First-principles data

Within PBEsol, ordered Cd$_{0.5}$Zn$_{0.5}$SiO$_3$ [P3m1] is found to have a threshold energy for strong absorption (10 per micrometer) of 2.760 eV, a reflectance at 589 nm of 15.77 %, a real refractive index (589 nm) of 2.305, an extinction coefficient k at 589 nm of 0.148, a real refractive index (193 nm) of 2.240 and an extinction coefficient k at 193 nm of 0.576. Li$_9$NO$_3$ [Pm$\bar{3}$m] was studied in HSE06, where its calculated bandgap energy equals 4.49 eV. Within r²SCAN, HfFe6Ir [P4/mmm] (on the lattice of VFe6Ir) is found to have an electronic density of states near the Fermi level (within about 0.2 eV) of 0.439 states/eV per atom, a spin polarisation in the vicinity of the Fermi level of -7.02 % and a largest local magnetic moment (spin contribution) of 2.750 μ_B. Rb2CrCl2Br2 [I4/mmm] (no spin) was studied in PBEsol, where its unit-cell parameter a equals 4.743 Å, its c equals 16.74 Å, its mass per unit volume equals 3.999 g cm⁻³ and its mean NN distance equals 2.701 Å. Within r²SCAN, ScPt5In2 [I4/mmm] is found to have an electronic density of states near the Fermi level (within about 0.2 eV) of 0.269 states/eV per atom. Sc$_2$CuGa$_3$ [P3m1] was studied in AM05, where its electronic density of states near the Fermi level (within about 0.2 eV) equals 0.273 states/eV per atom. Within LDA, CsRbK$_4$Cl$_6$ [C2/m] is found to have a V/N of 30.1 A^3/atom. VWIn [P3m1] was studied in LDA, where its heat of formation equals 0.27 eV/atom. Within HSE06+D3(BJ), CuSnBi [R$\bar{3}$m] (fixed NiSnBi cell) is found to have a calculated bandgap energy of 0.00 eV. HfPd$_2$In [P4/mmm] (under biaxial strain of -0.8% in the (001) plane) was studied in r²SCAN, where its lowest zone-center optical phonon frequency (negative if imaginary) equals 85.60 cm^-1. In$_3$Ga$_3$P$_2$As$_4$ [P3m1] was studied in HSE06, where its calculated minimum vertical band gap equals 0.780 eV. Within HSE06+D3(BJ), C$_8$O$_4$Te$_2$ [Pca2$_1$] is found to have an electron band mass of 1.99 m₀. Ba$_2$Ca$_2$PBiS [I4mm] was studied in rSCAN, where its electron band mass equals 0.24 m₀. Ti$_2$W$_5$ [Fmmm] (under biaxial strain of -0.75% in the (001) plane) was studied in r²SCAN, where its unit-cell parameter a equals 3.146 Å, its unit cell dimension b equals 4.476 Å, its c equals 31.58 Å, its mass per unit volume equals 15.16 g cm⁻³, its mean NN distance equals 2.735 Å and its shortest Ti–neighbor distance in the first coordination shell equals 2.735 Å. Fe$_2$Si [P$\bar{3}$m1] (uniaxial ε_[0001] = +1.6%, ε$_⊥$ = 0) was studied in OFR2, where its electronic density of states near the Fermi level (within about 0.2 eV) equals 0.487 states/eV per atom, its spin polarisation in the vicinity of the Fermi level equals 70.68 % and its largest local magnetic moment (spin contribution) equals 2.592 μ_B. BaIr$_2$Ga$_5$ [Immm] was studied in PET-OMAD-S (machine-learned potential), where its heat of formation equals -0.48 eV/atom.